First-principles data

Pt2Al3 as a non-crystalline solid, formed by rapid cooling of the melt; DFT (PBEsol) (remark: a learned potential made the glass); typical distance from Pt to the nearest Pt: 2.86 Å; typical distance from Pt to the nearest Al: 2.48 Å; typical distance from Al to the nearest Al: 2.73 Å